DFT results

[DFT (PBEsol)] CaNbO3 (Pm-3m), on the lattice of CaTiO3: mean distance to the nearest neighbour = 2.081 Å, mean distance from the Nb site to its 6 nearest neighbours = 1.922 Å
[DFT (PBEsol)] Ba2ZrTiO6 (P4/mmm), +2.4% shear deformation between [100] and [001]: mean distance to the nearest neighbour = 2.165 Å, shortest distance from O to its first shell of neighbours = 1.937 Å, longest distance from O to its first shell of neighbours = 2.128 Å
[DFT (PBE)] Mg7MnAs4 (P-42m), at the lattice parameters of Li7MnAs4: mean distance to the nearest neighbour = 2.494 Å, mean distance from the Mg site to its first shell of neighbours = 2.716 Å
[r2SCAN meta-GGA] Cr2ZrCN2 (I4mm), -3.6% biaxial strain in the (001) plane, other dimensions held: mean distance to the nearest neighbour = 2.046 Å, shortest distance from Cr to its first shell of neighbours = 1.973 Å, longest distance from Cr to its first shell of neighbours = 2.212 Å
[DFT (PBEsol)] Re2Pt2SnSb (R3m), at the lattice parameters of Mn2Pt2SnSb: mean distance to the nearest neighbour = 2.598 Å, mean distance from the Re site to its 4 nearest neighbours = 2.669 Å
[DFT (PBEsol)] NbV (Pm-3m), at the lattice parameters of NbW: mean distance to the nearest neighbour = 2.775 Å, mean distance from the V site to its 8 nearest neighbours = 2.775 Å
[DFT (PBEsol)] Ti2IrPtSi4 (Pm), +1.5% shear deformation between [010] and [100]: mean distance to the nearest neighbour = 2.393 Å, shortest distance from Ir to its first shell of neighbours = 2.397 Å, longest distance from Ir to its first shell of neighbours = 2.594 Å
[DFT (PBE)] Pd4GeSi (P-6m2), at the lattice parameters of Ru4GeSi: mean distance to the nearest neighbour = 2.513 Å, mean distance from the Pd site to its first shell of neighbours = 2.728 Å
[DFT (PBEsol)] CuGaSi2O6 (C2/c), at the lattice parameters of CuAlSi2O6: mean distance to the nearest neighbour = 1.665 Å, mean distance from the Ga site to its 4 nearest neighbours = 1.836 Å
[DFT (PBE)] WTe2, two-dimensional (2D) nanosheet: mean distance to the nearest neighbour = 2.741 Å, height between the outermost atoms = 3.631 Å, lattice constant a = 3.557 Å, mean distance from the Te site to its 3 nearest neighbours = 2.741 Å
[rev-vdW-DF2] 2H-MoTe2, (0001) plane strained biaxially by +4.5%, remaining dimensions unchanged: mean distance to the nearest neighbour = 2.767 Å, shortest distance from Mo to its first shell of neighbours = 2.767 Å, longest distance from Mo to its first shell of neighbours = 2.767 Å
[rev-vdW-DF2] NiPS3 (C2/m), +5.4% shear deformation between [010] and [001]: mean distance to the nearest neighbour = 2.123 Å, shortest distance from S to its first shell of neighbours = 2.048 Å, longest distance from S to its first shell of neighbours = 2.053 Å
[DFT (PBE)] HfSn3O8 (Pmmm), +0.75% shear strain between [100] and [001]: mean distance to the nearest neighbour = 2.090 Å, shortest distance from Hf to its first shell of neighbours = 2.087 Å, longest distance from Hf to its first shell of neighbours = 2.098 Å
[DFT-LDA] CoNi3Si8 (Pmmm), +3.38% shear deformation between [001] and [100]: mean distance to the nearest neighbour = 2.292 Å, shortest distance from Si to its first shell of neighbours = 2.281 Å
[DFT (PBE)] Pt2Si3 (P63/mmc), (0001) plane strained biaxially by +2.4%, remaining dimensions unchanged: mean distance to the nearest neighbour = 2.507 Å, shortest distance from Pt to its first shell of neighbours = 2.457 Å, longest distance from Pt to its first shell of neighbours = 2.756 Å
[r2SCAN meta-GGA] PbSrHf2O6 (P-6m2), at the lattice parameters of PbSrPt2O6: mean distance to the nearest neighbour = 2.197 Å, mean distance from the Hf site to its 6 nearest neighbours = 2.066 Å